1. BN (F-43m), at 300 K: r²SCAN κ_L 850 W/(m K), κ_L (isotopically pure) 1900 W/(m K), lattice thermal conductivity including grain-boundary scattering (100 nm grains) 220 W/(m K), lattice thermal diffusivity 380 mm²/s, C_V/V 2.25 MJ/(m³ K), heat-capacity-weighted anharmonic linewidth-to-frequency ratio in percent 0.042; vs experiment: thermal conductivity = 6 W/(cm K) (cubic, polycrystal)
2. Ba4P4Sn (P42/nmc, No. 137), at 300 K: r²SCAN+rVV10 κ_L,a 1.7 W/(m K), lattice thermal conductivity along the b axis 1.7 W/(m K), lattice thermal conductivity along [001] 1.7 W/(m K)
3. bismuthinite (Bi2S3) (Pnma), at 300 K: r²SCAN+rVV10 lattice thermal conductivity along the b axis 2.3 W/(m K); vs experiment: thermal conductivity = 0.021 W/(cm K)
4. barium bismuth oxyborate (P21/m, No. 11), at 300 K: r²SCAN κ_L,a 1.2 W/(m K), lattice thermal conductivity along the b axis 3.6 W/(m K), lattice thermal conductivity along [001] 2.4 W/(m K)
5. lithium pentaferrite (P4332, No. 212), at 600 K: r²SCAN+U κ_L 6.3 W/(m K), κ_L (isotopically pure) 6.3 W/(m K), lattice thermal conductivity including grain-boundary scattering (100 nm grains) 3.7 W/(m K), lattice thermal diffusivity 1.7 mm²/s, C_V/V 3.70 MJ/(m³ K), heat-capacity-weighted anharmonic linewidth-to-frequency ratio in percent 5.3
6. O7P2Ru (P-1, No. 2), at 600 K: r²SCAN κ_L 3.8 W/(m K), κ_L (isotopically pure) 3.8 W/(m K), lattice thermal conductivity including grain-boundary scattering (100 nm grains) 3.0 W/(m K), lattice thermal diffusivity 1.3 mm²/s, C_V/V 2.81 MJ/(m³ K), heat-capacity-weighted anharmonic linewidth-to-frequency ratio in percent 2.9
7. LaOSe (Cmce, No. 64), at 600 K: r²SCAN κ_L 1.5 W/(m K), κ_L (isotopically pure) 1.5 W/(m K), lattice thermal conductivity including grain-boundary scattering (100 nm grains) 1.3 W/(m K), lattice thermal diffusivity 0.76 mm²/s, C_V/V 1.92 MJ/(m³ K), heat-capacity-weighted anharmonic linewidth-to-frequency ratio in percent 7.3
8. CuMnO3 (P-1, No. 2), at 600 K: r²SCAN+U κ_L,a 7.4 W/(m K), lattice thermal conductivity along the b axis 7.2 W/(m K), lattice thermal conductivity along [001] 6.7 W/(m K)
9. Ba3MnNb2O9 (P-3m1), at 300 K: r²SCAN+U κ_L,a 3.9 W/(m K), lattice thermal conductivity along the b axis 3.9 W/(m K), lattice thermal conductivity along [001] 3.2 W/(m K)
10. Na2O6Pt2Zn (C2/m, No. 12), at 300 K: r²SCAN κ_L 7.9 W/(m K), κ_L (isotopically pure) 8.0 W/(m K), lattice thermal conductivity including grain-boundary scattering (100 nm grains) 5.4 W/(m K), lattice thermal diffusivity 3.0 mm²/s, C_V/V 2.68 MJ/(m³ K), heat-capacity-weighted anharmonic linewidth-to-frequency ratio in percent 2.0
11. NiPdO3 (R-3), at 600 K: r²SCAN+U κ_L,a 12 W/(m K), lattice thermal conductivity along the b axis 12 W/(m K), lattice thermal conductivity along [001] 9.1 W/(m K)
12. Mg2Mo3O8 (P63mc, No. 186), at 600 K: r²SCAN+U κ_L,a 10 W/(m K), lattice thermal conductivity along the b axis 10 W/(m K), lattice thermal conductivity along [001] 5.4 W/(m K)